RPBE-D3//r2SCAN+rVV10 predicts that BH<sub>3</sub> on hydroxylated anatase TiO<sub>2</sub>(001) with 4.7 terminal OH per nm² (molecular adsorption, coverage 0.78 nm⁻²) (remark: not checked against measurements; the real surface's reconstruction is left out; at best metastable, as a reacted form is lower in r2SCAN+rVV10) has an energy of adsorption from half an isolated B<sub>2</sub>H<sub>6</sub> molecule of -0.06 eV.

ωB97M-V/C-PCM//B3LYP-D4 with no outer waters and a literature proton hydration energy predicts that the ionization equilibrium [Ce(C<sub>3</sub>H<sub>2</sub>O<sub>4</sub>)(H<sub>2</sub>O)<sub>8</sub>]⁺ ⇌ H⁺ + [Ce(C<sub>3</sub>H<sub>2</sub>O<sub>4</sub>)(OH)(H<sub>2</sub>O)<sub>6</sub>] + H<sub>2</sub>O in aqueous media (ligand, in any protonation state: malonate) (remark: the same calculation in ωB97M-V/SMD missed its lab check) has an acidity constant pK_a at 25 °C of 8.8.

binary-encounter-Bethe (BEB) theory on Hartree-Fock orbitals with an ωB97M-V threshold gives gaseous ReF4 (name: rhenium tetrafluoride) (remark: not checked against measurements; Hartree-Fock's electronic state may differ from DFT's) a Maxwellian EII rate coefficient at kT_e = 2 eV of 3.8e-17 m³/s, a Maxwellian EII rate coefficient at kT_e = 3 eV of 4.2e-16 m³/s, a Maxwellian EII rate coefficient at kT_e = 5 eV of 4e-15 m³/s and a Maxwellian EII rate coefficient at kT_e = 10 eV of 3.1e-14 m³/s.

RPBE ΔSCF on r2SCAN+rVV10 geometries predicts that a surface Ti atom (bonded to 8 Si, and to Cl of the adsorbate; 0.1 Å above the adsorbate-free surface's top heavy atom; one of 3 alike) beside intact adsorbed BCl3 on bare C54-TiSi2(001) (coverage 0.64 per nm²) (remark: its lab check passed, but had no case like this; the thin slab distorts; the surface is metastable, as it has a lower form) has a ΔBE(Ti 2p3/2) vs. the substrate peak of 0.61 eV.

DD-PBE0 predicts that interstitial O in amorphous In-Ga oxide (In:Ga = 2:1) (at a site where it rests at charge 0 as a peroxide ion, with O bonded to Ga at 1.90 Å, In at 2.28 Å, and O bonded to Ga at 1.89 Å, In at 2.48 Å) (remark: a learned potential made the glass; not checked against measurements, and a related check on crystals missed; a single hole may be bound too weakly; one site in one model; a lower form of another sort isn't counted) has an E<sub>CBM</sub> - E(0/−1) of 0.57 eV, an E<sub>CBM</sub> - E(−1/−2) of 1.42 eV, an acceptor ionization energy (0/−1) of 2.59 eV and an E(−1/−2) - E<sub>VBM</sub> of 1.74 eV.

HSE predicts that an O vacancy with added N near the interface of amorphous Al2O3 on bixbyite In2O3(001) (2.4 Å into the bixbyite In2O3 from interface 1) (remark: one site in one model) has a net spin magnetic moment in charge state -1 of 0.00 μB, a shortest bond length of the N atom, to In, charge state -1 of 2.07 Å and an IAO partial charge on N (charge state -1) of -0.97 e.

B2GP-PLYP-D3(BJ)//ωB97X-D3(BJ) predicts that the gas-phase dissociative electron attachment e⁻ + CuF(vtms) → Cu(vtms)⁻ (as loosely held pieces) + F (vtms: vinyltrimethylsilane) (remark: not checked against measurements) has a 0 K thermochemical limit for the reaction of 4.93 eV.

scalar-relativistic r2SCAN predicts that an isolated pair of neutral P and Sn atoms (lowest electronic state found, the interaction energy over the bare nuclei's repulsion) (remark: not checked against measurements) has a V(r)/[Z₁Z₂e²/(4πε₀r)] at a separation of 0.25 Å of 0.185, a V(r)/[Z₁Z₂e²/(4πε₀r)] at a separation of 0.3 Å of 0.148, a V(r)/[Z₁Z₂e²/(4πε₀r)] at a separation of 0.35 Å of 0.120, a V(r)/[Z₁Z₂e²/(4πε₀r)] at a separation of 0.4 Å of 0.0962, a V(r)/[Z₁Z₂e²/(4πε₀r)] at a separation of 0.45 Å of 0.0781 and a V(r)/[Z₁Z₂e²/(4πε₀r)] at a separation of 0.5 Å of 0.0643.

HISS predicts that interstitial hydrogen in amorphous gallium zinc oxide (Ga:Zn = 2:1) (realization no. 1 of the 168-atom cell, electron chemical potential at the CBM, atomic reference ½H<sub>2</sub>) (remark: a learned potential made the glass; not checked against measurements) has a formation energy E^f[X^q] of the lowest-energy site, q = +1 of -0.10 eV and a minimum formation energy across sites in the -1 charge state, excluding non-hydride configurations at -1 of -0.42 eV.

LAK on r2SCAN geometries predicts that a Ga atom (neighbours O at 1.83, 1.86, 1.86 and 1.87 Å; nearest metal Ga at 3.05 Å; 4.07 Å from the defect) at an O vacancy (charge +1; the missing O was bonded to 3 Ga; nearest metals Ga at 1.7 Å, Ga at 1.9 Å, Ga at 2.4 Å, Ga at 3.3 Å and Ga at 3.6 Å) in amorphous Ga2O3 (remark: a learned potential made the glass; this form is never the stable one in HSE06) has a s contribution to the local spin moment in the PAW sphere of 0.004 electrons, a p contribution to the atom's net spin in its projector augmented-wave (PAW) sphere of 0.004 electrons and an on-site d spin population (PAW sphere) of 0.001 electrons.

transition-state theory on ωB97M-V//r2SCAN+rVV10 predicts that the reaction O-H* + MoO2Cl2 → O-MoO2Cl* + HCl on 4H-SiC(0001), with one OH on each top Si atom (0.98 nm² cell, gas at 10 Pa) (remark: r2SCAN+rVV10 missed its lab check on sticking probabilities; a higher saddle may lie on the way; a lower path may exist; on the hexagonally stacked one of this polytype's two terraces) has a common logarithm of the rate coefficient for the reverse process (per second) at 250 °C of -0.7.

r2SCAN-D4/SMD//B3LYP-D4 predicts that the aqueous cleavage of the Si-O bond of Si(OSiH3)2(OH)-OSiH3 (a cluster model of SiO2) by water (helped by NH4⁺) (3 additional explicit water molecules, 1 M etchant, associative mechanism) (remark: this method missed its lab check; in ωB97M-V/SMD it lies below a neighboring minimum, so is no barrier from that side) has a Gibbs free energy of the first transition state (Si-O bond formation and 2 H transfers) relative to the separated reactants at 25 °C of 70.5 kJ mol⁻¹, a ΔG of TS2 vs. separated reactants (H transfer, 25 °C) of 70.0 kJ mol⁻¹ and a Gibbs free energy of TS3 (Si-O bond cleavage) relative to the separated reactants at 25 °C of 74.0 kJ mol⁻¹.